Simulation summary

Crystal & Symmetry & System & Theory & Remark & Result \\
\hline
Mg2La3Au3Sn & Amm2 & (010) surface, 13.1 Å film & HISS & - & D(E) averaged from about 0.2 eV below to about 0.2 eV above EF 0.654 states/eV per atom \\
RhZn & Pm-3m & (110) surface, 14.7 Å film & BLYP & doubtful: the k-mesh, or the interpolation on it, may be too coarse & D(E) averaged from about 0.2 eV below to about 0.2 eV above EF 0.742 states/eV per atom \\
Ru4AuAl5(110) surface & P4/mmm, tetragonal & 8.6 Å thick film & DFT (LDA) & - & D(E) averaged from about 0.2 eV below to about 0.2 eV above EF 0.651 states/eV per atom \\
Mn5Al & Cmmm, orthorhombic & - & DFT-r2SCAN & doubtful & D(E) averaged from about 0.2 eV below to about 0.2 eV above EF 0.845 states/eV per atom; spin polarization near the Fermi level 23.47 %; maximum local spin moment 3.025 μB \\
LuHCl & R-3m, rhombohedral & - & r²SCAN+D3(BJ) & - & D(E) averaged from about 0.2 eV below to about 0.2 eV above EF 0.133 states/eV per atom \\
OsOCl2 & Immm, orthorhombic & two-dimensional structure, 3-layer & BEEF-vdW & - & D(E) averaged from about 0.2 eV below to about 0.2 eV above EF 0.226 states/eV per atom \\
ordered TiIn0.5Ga0.5(110) surface & P4/mmm, tetragonal & 4.1 Å thick film & r²SCAN-L & - & D(E) averaged from about 0.2 eV below to about 0.2 eV above EF 2.202 states/eV per atom \\
Pt4Cu3Al(100) surface & C2/m, monoclinic & 3.9 Å thick film & DFT-r2SCAN & - & D(E) averaged from about 0.2 eV below to about 0.2 eV above EF 0.430 states/eV per atom \\
Ta3Pd & Cmmm & (100) surface, 8.6 Å film & mBEEF & - & D(E) averaged from about 0.2 eV below to about 0.2 eV above EF 1.028 states/eV per atom \\
TaRuCo2 & I4/mmm & (100) surface, 9.2 Å film & v2-sregTM & - & D(E) averaged from about 0.2 eV below to about 0.2 eV above EF 1.218 states/eV per atom \\
Pt2Pd8Sn(001) surface & C2/m, monoclinic & 11.9 Å thick film & optB88-vdW & - & D(E) averaged from about 0.2 eV below to about 0.2 eV above EF 1.419 states/eV per atom \\
Au6Sn3Bi(010) surface & Cmc2_1, orthorhombic & 10.8 Å thick film & DFT-r2SCAN & doubtful & D(E) averaged from about 0.2 eV below to about 0.2 eV above EF 0.292 states/eV per atom \\